1. InTaO4 (space group C2/m), holes: HSE06 + SOC Seebeck coefficient at 900 K and a carrier concentration of 1e+18 cm⁻³ 829 μV K⁻¹, Seebeck coefficient at 900 K and a carrier concentration of 1e+19 cm⁻³ 631 μV K⁻¹, Seebeck coefficient at 900 K and a carrier concentration of 1e+20 cm⁻³ 433 μV K⁻¹, Seebeck coefficient at 900 K and a carrier concentration of 1e+21 cm⁻³ 240 μV K⁻¹
2. rock-salt lanthanum antimonide: HSE06 + SOC Seebeck coefficient α at room temperature without doping -11 μV K⁻¹, Seebeck coefficient α at 600 K without doping -20 μV K⁻¹, Seebeck coefficient α at 900 K without doping -25 μV K⁻¹
3. Ca₆Ni₅O₁₅ (space group P2₁, No. 4): r2SCAN+U computed min. direct gap 1.12 eV
4. NbPt₂ScSn₂ (space group Pmn2₁, No. 31), electron carriers: HSE06 + SOC Seebeck coefficient at 900 K and a carrier concentration of 1e+18 cm⁻³ -298 μV K⁻¹, Seebeck coefficient at 900 K and a carrier concentration of 1e+19 cm⁻³ -504 μV K⁻¹, Seebeck coefficient at 900 K and a carrier concentration of 1e+20 cm⁻³ -322 μV K⁻¹, Seebeck coefficient at 900 K and a carrier concentration of 1e+21 cm⁻³ -154 μV K⁻¹